DFT results

We ran HSE06 ΔSCF on r2SCAN+rVV10 geometries on a surface Zn atom (bonded to 3 O, and to O of the adsorbate; 1.2 Å below the adsorbate-free surface's top heavy atom; one of 2 alike) beside intact adsorbed H2O2 on hydroxylated (0001) surface of wurtzite ZnO with 5.6 bridging OH groups per nm² (at a coverage of 0.92/nm²) (remark: the slab has an unscreened polarization field; the slab's own field lowers the top's lines by roughly 0.2 eV against the substrate's; its calibration, in a metal, may not carry over; at best metastable, as a reacted form is lower; a bond of the surface opens) and found that its Zn 2p3/2 BE (vs. E_vac of the adsorbate-free surface, one-point calibration to experiment) is 1024.25 eV. We ran HSE06 ΔSCF on r2SCAN+rVV10 geometries on a Zn atom (bonded to 2 C, and to 2 N of the surface) of intact adsorbed ZnEt2 on clean β-Si₃N₄(101̄0) slab (at a coverage of 0.76/nm²) (remark: its lab check passed, but had no case like this; its calibration, in a metal, may not carry over; at best metastable, as a reacted form is lower) and found that its Zn 2p3/2 BE (vs. E_vac of the adsorbate-free surface, one-point calibration to experiment) is 1025.63 eV.